CaIr₃Ga₄ in P4/mmm
functional: r2SCAN
Fermi-level DOS including spin-orbit effects: 0.45 per eV per atom

CrMo₂Te₂Se₄ in Pc
functional: r2SCAN+rVV10
Fermi-level DOS including spin-orbit effects: 0.06 per eV per atom

Mg₄RhPtGe₂ in P6̄m2
functional: r2SCAN
Fermi-level DOS including spin-orbit effects: 0.16 per eV per atom

Mg16Al12Sb in Cm
functional: r2SCAN
Fermi-level DOS including spin-orbit effects: 0.35 per eV per atom

Y6PtTe3Se2 in C2/m
functional: r2SCAN+rVV10
Fermi-level DOS including spin-orbit effects: 0.44 per eV per atom

Ba5PdAu2O in Cmc21
functional: r2SCAN
Fermi-level DOS including spin-orbit effects: 0.43 per eV per atom

Hf₂Pt₃Au₃ in R32
functional: r2SCAN
Fermi-level DOS including spin-orbit effects: 0.40 per eV per atom

W₂Cr₃Ge in R3̄m
functional: r2SCAN
Fermi-level DOS including spin-orbit effects: 0.78 per eV per atom

YbCd(OH)₂Br₂ in P3m1
functional: r2SCAN+rVV10
Fermi-level DOS including spin-orbit effects: 0.64 per eV per atom

Ti₂RuIr in P4/mmm
functional: r2SCAN
Fermi-level DOS including spin-orbit effects: 0.69 per eV per atom
cohesive energy with SOC: 6.30 eV/atom

Ag₃InSn₂ in Cmcm
functional: r2SCAN
Fermi-level DOS including spin-orbit effects: 0.26 per eV per atom

Zr₂Bi in Cmcm
functional: r2SCAN
Fermi-level DOS including spin-orbit effects: 0.70 per eV per atom

NaPu₂F₆ in I4/mmm
functional: r2SCAN
Fermi-level DOS including spin-orbit effects: 0.81 per eV per atom

Co₅Ni₆Pt in Cmmm
functional: r2SCAN
Fermi-level DOS including spin-orbit effects: 0.74 per eV per atom
cohesive energy with SOC: 4.67 eV/atom

MgIr₂ in C2/m
functional: r2SCAN
Fermi-level DOS including spin-orbit effects: 0.84 per eV per atom
cohesive energy with SOC: 5.07 eV/atom

Ba2AgAu6Bi in C2/m
functional: r2SCAN
Fermi-level DOS including spin-orbit effects: 0.32 per eV per atom